According to r2SCAN, NaPd6Si4 (P-6m2) has a Bader volume averaged over Na sites of 8.1 Å^3, a Bader volume averaged over Pd sites of 17.5 Å^3 and a Bader volume averaged over Si sites of 13.2 Å^3.